Computed values

Task: estimate the r2SCAN result for Sn2SeI2 in R-3m.
Answer: clamped-ion permittivity ε∞ computed with the r2SCAN functional 10.38

Q: What does r2SCAN give for TaCoO4 in P2/c, #13?
A: The clamped-ion permittivity ε∞ computed with the r2SCAN functional is 7.25.

Q: What does r2SCAN give for InCdCl3 in R3m, #160?
A: The clamped-ion permittivity ε∞ computed with the r2SCAN functional is 3.85.

Task: estimate the r2SCAN result for inverse spinel Ga2MgO4 in Imma, #74.
Answer: clamped-ion permittivity ε∞ computed with the r2SCAN functional 3.58